- PdSrO₂ [P4/mmm, #123]: MACE-MPA-0 (machine-learned potential) bulk modulus K 96 GPa